First-principles data

When Zr4NiPd3Bi4 (Fmm2) is calculated with rev-vdW-DF2 (remark: doubtful: the cell and its end members may not have kept one structure), the ZrNiBi–ZrPdBi mixing energy (Pmma endmembers as reference) is 12.39 meV atom⁻¹.